Computed values

formula & space group & system & theory & remark & result \\
\hline
Ni1 Pt1 & - & film with its surfaces parallel to the (110) planes, roughly 12 Å in thickness, corresponding to a {100} face of the cubic parent & DFT (LDA) & - & density of electronic states g(E) within roughly 0.2 eV on either side of the Fermi level 1.732 states/eV per atom; spin polarisation of the electronic states near the Fermi level -47.56 %; maximum spin magnetic moment on a single atom 0.776 Bohr magnetons \\
Hg1 Se1 Te1 Zn1 & P3m1, No. 156 & (112̄0) slab, 12.9 Å slab & PET-MAD-S 1.6 (machine-learned potential) & - & surface energy 0.2 J/m2 \\
S1 Sr1 & - & film with its surfaces parallel to the (110) planes, ca. 8 Å thick, outermost strontium exchanged for calcium & HSE06@PBE & - & theoretical bandgap energy 3.4 eV \\
Al3 As3 Bi2 Ga3 Sb1 & Cm, No. 8 & - & PET-OMat-S (machine-learned potential) & - & atomic volume 28 Å^3/atom \\
Ba2 O6 Ti1 Zr1 & Fm3̄m, No. 225 & Zr-site Sb, 1/4 substitution & DFT (r2SCAN) & doubtful & net spin magnetization integrated over the cell 0.408 Bohr magnetons; maximum spin magnetic moment on a single atom 0.112 Bohr magnetons \\
Li1 Nb1 O2 & P6₃/mmc, No. 194 & (112̄0) slab, 5.7 Å slab & hybrid DFT (HSE06) & - & VBM depth below vacuum 3.0 eV \\
Co1 Ni1 Pt1 & P3m1, No. 156 & (112̄0) slab, 6.6 Å slab & DFT-PBEsol & - & mean nearest-neighbour (NN) spacing 2.397 Å; separation of the film's two opposite outermost atomic planes 5.303 Å; separation of the closest pair of atoms 2.316 Å \\
InGaN2 & Cm & (010) surface, 5.0 Å film & DFT-PBEsol & - & mean nearest-neighbour (NN) spacing 1.947 Å; separation of the film's two opposite outermost atomic planes 3.616 Å; separation of the closest pair of atoms 1.856 Å \\
SrCd & - & (110) film, about 11 Å thick, with Ba for the outermost Sr & DFT-PBEsol & - & density of electronic states g(E) within roughly 0.2 eV on either side of the Fermi level 1.013 states/eV per atom \\
Co1 Cu2 Ni1 & I4̄m2, No. 119 & (100) slab, 5.3 Å slab & EAM (force field) & - & surface energy 1.7 J/m2 \\
WMoO6 & Pm & sheet, 2 layers & DFT-PBEsol & doubtful & conduction band minimum below the vacuum level 8.1 eV \\
La2 Se3 Y1 & Immm, No. 71 & - & WC & doubtful: it includes the strain energy of another functional's geometry & energy relative to the composition-weighted average of LaSe and YSe in their Fm3̄m forms 10.07 meV atom⁻¹ \\